An O atom (bonded to 1 Ga and 2 Zn; to 1 Ga and 3 Zn without the defect; 1.70 Å from the defect) at interstitial H (charge +1; as a hydroxyl; nearest metals Zn at 2.5 Å, In at 2.6 Å, Ga at 2.9 Å, Zn at 2.9 Å and Zn at 3.1 Å) in amorphous InGaZnO4 (cooled at 3 K/ps) was studied in r²SCAN (remark: such values missed their lab check; a learned potential made the glass; includes a lasting rearrangement of the glass), where its quadrupole coupling C_Q of ¹⁷O equals 3.18 MHz and its field-gradient asymmetry η equals 0.49.